Computed values

- K₂HfH₆ in #189, (101̄0) surface, slab thickness = 16.3 Å: DFT-HSE06 electron affinity χ 0.58 eV
- HgZnTe₂ in #122, (110) surface, slab thickness = 13.4 Å: DFT-PBEsol electron affinity χ 4.12 eV
- CaSn₂O₃ in #62, two-dimensional crystal, thickness of 2 layers: HSE06+D3 electron affinity χ 2.79 eV
- Pb₃Sn₂STe₄ in #160, (112̄0) surface, slab thickness = 8.9 Å: vdW-DF2 electron affinity χ 4.10 eV
- CsPb₂F₅ in #139, (100) surface, slab thickness = 9.4 Å: DFT-PBEsol (remark: doubtful: the cells may differ in a second way, such as a distortion that only some of them made, so their differences needn't come from the stated change) electron affinity χ 1.42 eV
- BaScCuSe₃ in #11, (010) surface, slab thickness = 4.0 Å: DFT-HSE06 electron affinity χ 2.64 eV
- Li2TlAsS4 in I-42m, (100) surface, 9.9 Å film: DFT-PBEsol electron affinity χ 4.41 eV
- beryllium selenide, two-dimensional crystal: vdW-DF-cx electron affinity χ 2.77 eV
- tetragonal silver tantalate, (100) surface, slab thickness = 11.0 Å: DFT-HSE06 electron affinity χ 3.28 eV
- Sn2S3Se in C2/m, sheet, 1 layer: DFT (LDA) electron affinity χ 5.36 eV
- TiMoS₄ in #8, two-dimensional crystal, thickness of 2 layers: rev-vdW-DF2 electron affinity χ 6.26 eV
- W₂S₃Te in #10, two-dimensional crystal, 1L nanosheet: HISS (remark: doubtful) electron affinity χ 3.10 eV